DFT results

Formula  Space group  Method  Volume [Å³/atom]
ordered Sr$_{0.5}$Ca$_{0.5}$RuO$_{3}$  I-42m, no. 121  PBE  12.0